The etch step (*Si)SiCl3 → *SiCl + SiCl2(g) (SiCl2 leaving; once the site has reacted with 2 Cl2) on (100)-oriented Si0.5Ge0.5 with a 2×1 surface whose dimer atoms each carry one Cl (at the Si that starts bonded to Cl at 2.05, Cl at 2.05, Cl at 2.06 and Si at 2.46 Å, whose 2.06 Å bond breaks, whose 2.46 Å bond breaks, 1.22 nm² cell) was studied in transition-state theory on HSE06-D3(BJ)//r²SCAN+rVV10 (remark: r2SCAN+rVV10 missed its lab check on barriers; includes the strain of a crowded layer; one random arrangement of the alloy; the products lie above the transition state), where its barrier-crossing rate constant at 25 °C, expressed as log10(k/s⁻¹) equals -0.4, its barrier-crossing rate constant at 250 °C, expressed as log10(k/s⁻¹) equals 5.4 and its barrier-crossing rate constant at 600 °C, expressed as log10(k/s⁻¹) equals 8.5. The band of the rock of CH3 bonded to C (mixed with the Si-O stretch of O bonded to Mo and Si; Mo-O stretch of O bonded to Mo and Si; the lower in wavenumber of 2 such; one mode per cell) at the reacting site after the step O-MoCl4* + AlEt3 → O-MoEtCl3* + AlEt2Cl (earlier: MoCl5 binds at O-H and loses Cl as HCl) on α-cristobalite SiO2(101) with 4.9 single silanols per nm² (1.6 nm² cell) was studied in r²SCAN+rVV10 (remark: not checked against measurements; the product may have lower forms), where its integrated IR absorption intensity per cell, polarised along the surface normal equals 210 km/mol. Within ωB97M-V//ωB97X-D3(BJ), the gas-phase dissociation MgCp(iPr)⁻ → MgCp⁻ + iPr (remark: not checked against measurements; the ion is at best metastable) is found to have a fragmentation energy at 0 K of 1.14 eV. Within TASK on r²SCAN geometries, GaN (P63mc) with Pb on 1.39% of the Ga sites (6.1×10²⁰ cm⁻³) (periodic array of neutral dopants, at the undoped r2SCAN lattice, no spin-orbit coupling) (remark: not checked against measurements) is found to have a conduction-band velocity normalised to the undoped value, after correction for supercell folding, at the energy to which one electron per dopant would fill the band of 0.94, a Bloch character of the unfolded conduction band at the filling level for one electron per dopant atom of 86 %, a Pb character of the conduction band at the Fermi level corresponding to one electron per dopant of 2.2 % and a conduction-band character from the original atom on the dopant site before substitution, at the one-electron-per-dopant Fermi level of 0.5 %. The complex formed by a substitutional zinc impurity at the aluminum site and a substitutional hafnium impurity at the aluminum site in aluminium nitride (AlN) (charge -1, spin 1/2, about Cs symmetry, nucleus: Al with 4 N at 1.87 to 1.90 Å, 5.28 Å from the atom with the most spin) was studied in HSE06 hybrid DFT, where its ²⁷Al quadrupolar coupling constant equals 2.01 MHz, its quadrupolar asymmetry parameter ηQ equals 0.28, its spin density integrated over the atom's Voronoi cell equals 0.008 electrons, its spin-up minus spin-down s occupation in the atom's PAW sphere equals 0.002 electrons, its site-projected net spin of p character (PAW sphere) equals 0.002 electrons and its d-orbital spin population in the atom's PAW sphere equals 0.001 electrons. The etch step (*Ge)2GeCl2 + Cl(g) → (*Ge)GeCl3 + *Ge• (Cl• breaking the Ge-Ge back bond; once the site has reacted with 1 HCl) on Ge(111) with one H on each top Ge atom (1.25 nm² cell) was studied in r²SCAN+rVV10 (remark: its electronic state is in doubt), where its d(Ge–Cl) of the new bond in the product equals 2.20 angstrom. An In atom (bonded to 6 O; to 5 O without the defect; 2.31 Å from the defect) at interstitial H (charge -1; as a hydroxyl; nearest metals In at 2.3 Å, Zn at 2.4 Å, In at 2.5 Å, In at 2.7 Å and In at 2.9 Å) in amorphous In-Ga-Zn oxide (In:Ga:Zn = 10:1:1) was studied in HSE06 on r²SCAN geometries (remark: such values missed their lab check, which had only other elements; a learned potential made the glass; it may ionize in a larger cell; metals trap two of the electrons, and in HSE06 such forms are almost never as stable as charge +1; includes a lasting rearrangement of the glass), where its ¹¹⁵In quadrupolar coupling constant C_Q equals 390 MHz. Within PBE0-D3(BJ)//ωB97X-D3(BJ), the Ru(CH2CHCH2)2···CH3OH precursor complex on the gas-phase oxidative-addition pathway to RuH(CH2CHCH2)2(CH3O) (singlet) (remark: not checked against measurements) is found to have a 298 K enthalpy referenced to the isolated reactants of -61.1 kJ/mol. Within harmonic transition-state theory on optB88-vdW//rev-vdW-DF2, Rh(c-CCHCHCHCH)* → Rh* + c-CCHCHCHCH* on Rh(211) (remark: the same calculation in rev-vdW-DF2 missed its lab check on barriers; an adsorbate's ring lies on the surface, and has nearly left its metal) is found to have a log10 of the rate constant of the forward reaction in s⁻¹ at 200 °C of 3.2, a log10 of the rate constant of the forward reaction in s⁻¹ at 300 °C of 4.9 and a log10 of the rate constant of the forward reaction in s⁻¹ at 400 °C of 6.2. Platinum in an interstitial position in θ-aluminum(III) oxide (in the lowest form on its migration path) was studied in DFT (PBEsol) (remark: a rival form or path lies close; not checked against measurements), where its min eig(Pij), elastic dipole tensor, q = +2, EF − E_VBM = 0 (positive for expansion) equals 22.6 eV, its intermediate principal double-force moment of the defect (elastic dipole, positive = expansive), charge +2, Fermi level at the top of the valence band equals 31.6 eV and its maximum eigenvalue of the elastic dipole tensor Pij for q = +2 and EF = E_VBM (positive = expansive) equals 32.4 eV. An In atom (bonded to 5 O; 3.92 Å from the defect) at interstitial H (charge -1; as H on metal; nearest metals In at 1.8 Å, In at 1.9 Å, Zn at 2.8 Å, Ga at 2.9 Å and Zn at 3.2 Å) in amorphous phase of In-Ga-Zn-O with 5:1:3 cation stoichiometry was studied in r2SCAN meta-GGA (remark: such values missed their lab check, which had only other elements; a learned potential made the glass; usually not the lowest form at this charge; the sign means little, as η is near 1), where its ¹¹⁵In quadrupolar coupling constant C_Q equals -252 MHz and its ηQ equals 0.99. Within RPBE//rev-vdW-DF2, Ni(PF3)4 surface species on a NiAl(100) slab with aluminum termination (remark: the same calculation in rev-vdW-DF2 missed its lab check; some starts fell apart, so it may be short-lived) is found to have a chemisorption or physisorption energy (negative if bound) of 0.18 eV and a formation energy w.r.t. Ni(s) + HF(g) + PH3(g) + H2(g) of -5.33 eV. Within PBE0-D3(BJ)//ωB97X-D3(BJ), the gas-phase ion-pair formation e⁻ + Co(NMe2) → Co⁻ + NMe2⁺ (rearranged) + e⁻ (remark: not checked against measurements; a ground state's spin is unsure; an electronic state is unsure) is found to have a thermodynamic energy threshold E_thr at 0 K of 7.20 eV. Interstitial F in the core of the full 60° dislocation of elemental silicon (Si) (Fd-3m) (Burgers vector 1/2⟨110⟩, line along ⟨110⟩, glide plane (111), core structure: glide set, with a 5/7 ring and its core atoms paired along the line, one defect per 15.4 Å of line) was studied in dielectric-dependent r²SCAN hybrid on r²SCAN geometries (remark: the same calculation in r2SCAN missed its lab check), where its dislocation binding energy of the defect with charge +1, positive if attractive equals 1.17 eV. Within HISS, F on O's site next to Li on Zn's site in InGaZnO4 (P2/m) (with its cations ordered, on the O site with 3 In + 1 Zn neighbours at a mean 2.12 Å, net spin 1 μB at charge +1 and 0 μB at charge 0, in a metastable form at charge +1) (remark: such values missed their lab check) is found to have an effective harmonic phonon energy of the q = +1 potential energy curve in the +1/0 configuration coordinate diagram of 31 meV, a relaxation energy in charge state 0, from the equilibrium geometry of charge state +1 of 1.43 eV, a SHR in charge state 0, from the geometry of charge state +1 of 37, an effective harmonic phonon energy of the q = 0 potential energy curve in the +1/0 configuration coordinate diagram of 35 meV and an emission bandwidth at 0 K for electron capture by a center of charge +1 of 0.56 eV. a single Ir-for-W substitution in the uppermost atomic plane of W(100) was studied in rev-vdW-DF2, where its h_Ir above the clean-surface top atomic plane equals -0.12 angstrom, its off-site relaxation distance of iridium equals 0.26 angstrom, its distance between Ir and the closest W atom equals 2.63 angstrom, its atoms-in-molecules (AIM) charge of iridium equals -0.99 e and its maximum displacement of the host atoms equals 0.17 angstrom. the reaction Ir(EtCp)(chd)* + H* → Ir(chd)* + EtCpH* on Ir(100) (EtCpH: 1-ethylcyclopentadiene, chd: 1,3-cyclohexadiene) was studied in RPBE//rev-vdW-DF2 (remark: this method puts whole depositions too far uphill; an adsorbed state has a lower form, perhaps behind a barrier), where its reaction energy relative to isolated adsorbed species, without coadsorbate interactions equals -2.70 eV. A substitutional palladium impurity at the boron site in c-boron nitride was studied in HSE06 hybrid DFT, where its nearest-neighbor Pd-N distance (charge state -1) equals 1.90 angstrom, its distance of the Pd atom from the lattice site, charge -1 equals 0.09 angstrom, its nearest-neighbor Pd-N distance (charge state -2) equals 1.91 angstrom, its distance of the Pd atom from the lattice site, charge -2 equals 0.02 angstrom, its nearest-neighbor Pd-N distance (charge state -3) equals 1.94 angstrom and its distance of the Pd atom from the lattice site, charge -3 equals 0.02 angstrom. Within LAK ΔSCF on r²SCAN geometries, amorphous In-Ga oxide (In:Ga = 1:5) (defect-free) (remark: such values missed their lab check; a learned potential made the glass) is found to have a Δ(mean ΔBE O 1s − In 3d) vs crystalline In2O3, highest among 8 quenched samples of 0.44 eV and a run-to-run scatter (1σ, 8 melt-quench runs) of the change in average ΔEB(O 1s − In 3d) of 0.11 eV. Sc-doped tetragonal (P42/nmc) HfO2 with Sc on 12.5% of cation sites and compensating vacancies on 3.12% of O sites (clamped to the polar phase's (111) plane at 0% biaxial strain, in its own lowest orientation, one quasi-random Hf28Sc4O62 cell) was studied in r²SCAN+rVV10 (remark: this method missed its lab check; the tetragonal cell is distorted, and is tetragonal only on average), where its ΔE relative to the polar Pca2_1 film equals 14.4 meV per formula unit. Within r²SCAN ΔSCF on r²SCAN+rVV10 geometries, a surface O atom (bonded to 2 Hf, and to O of the adsorbate; level with the adsorbate-free surface's top heavy atom) beside adsorbed atomic O on fluorinated (001) surface of monoclinic HfO2 with a bridging F coverage of 7.6 nm⁻² (coverage 0.95 per nm²) (remark: its lab check passed, but had no case like this; one of several forms of this termination; the surface is metastable, as it has a lower form) is found to have an initial-state O 1s chemical shift referenced to the substrate signal of 1.42 eV. Within PBEsol ΔSCF on r²SCAN+rVV10 geometries, a surface Co atom (bonded to 9 Co, and to Ru of the adsorbate; 0.1 Å above the adsorbate-free surface's top heavy atom; one of 2 alike) beside intact adsorbed (benzene)(1,3-cyclohexadiene)ruthenium on bare Co(0001) (coverage 1.19 per nm²) (remark: its lab check passed, but had no case like this; partly dissociated, with a bond stretched by over 18%; about the mean of a spin-split line) is found to have a XPS chemical shift of Co 2p3/2 from the substrate component of -0.14 eV. Within RPBE, Cl_Co at the Σ11 (113)[1-10] symmetric tilt grain boundary in CaF2-type CoSi2 (one solute atom per 0.94 nm²) (remark: not checked against measurements; the solute relaxes over 1 Å off that site) is found to have a ΔE_seg for the lowest-energy segregation site, bulk CoSi2 substitutional reference (negative = attractive) of -0.64 eV. a free-standing fluorite (Fm-3m) CeO2(111) slab with 5 cation layers (with 3 NH3 taken up on each face per 51 Å² cell) was studied in r²SCAN+rVV10 (remark: not checked against measurements), where its effective coordination number (ECoN) of cation layer 1, counted from the surface (average of the two surfaces) equals 7.3, its effective coordination number (ECoN) of cation layer 2, counted from the surface (average of the two surfaces) equals 8.0 and its effective coordination number (ECoN) of cation layer 3, counted from the surface (average of the two surfaces) equals 8.0.